| formula | space group | method | calculated electronic band gap [eV] |
|---|---|---|---|
| rhombohedral NaBiF6 (sodium hexafluorobismuthate) | R-3 | HSE06 | 5.31 |
| Cd15NiO16 | Im-3m | HSE06 | 0.92 |